Simulation summary

Crystal & Space group & Theory & Remark & Result \\
\hline
CdSn$_2$As$_2$ & R-3m, rhombohedral & PET-MAD-S 1.6 (machine-learned potential) & - & volume 24.8 Å³/atom \\
CaAg$_2$GeO$_4$ & I222, orthorhombic & HSE06 hybrid DFT & doubtful & computed smallest direct gap 1.630 eV \\